When a pair made of C substituting for O and Ga substituting for Hf (C_O–Ga_Hf) in hafnium zirconate [Pc] (polar o-phase, alternating Hf/Zr (001) layers, q = +1, 4-coordinate O site, defect point group C1) is calculated with RPBE at r2SCAN's lattice, the ⟨d(C–O)⟩ over 2 O neighbors of the defect C is 1.479 Å.